Calculations on the gas-phase dissociative electron attachment e⁻ + InMe2(NiPr2) → InMe(NiPr2) + CH3⁻ with B2GP-PLYP-D3(BJ)//ωB97X-D3(BJ) (remark: not checked against measurements) yield a thermodynamic threshold (T = 0 K) of 2.70 eV. Calculations on Ru_Zr in monoclinic zirconium dioxide (P21/c) (in the growth that favours it most, with chemical potentials relative to the elements of 0 eV for Ru and -7.65 eV for Zr) with r²SCAN with HSE06 band edges (remark: not checked against measurements) yield a formation energy (charge +4, Fermi level at VBM) of -1.99 eV, a formation energy (charge +2, Fermi level at VBM) of -1.56 eV, a formation energy (charge +1, Fermi level at VBM) of -0.72 eV, a formation energy (charge 0, Fermi level at VBM) of 1.45 eV, a formation energy (charge -1, Fermi level at VBM) of 4.33 eV and a formation energy (charge -2, Fermi level at VBM) of 8.27 eV.